DFT results

[Meep, on r2SCAN with the gap of HSE06] NiTaO4 (I4_1md), gap: HSE06, wavelength: 201, period: 104, width: 31, height: 156: wire-grid polarizer extinction ratio at 201 nm = 36.1 dB, wire-grid transmittance T at λ = 201 nm = 26 %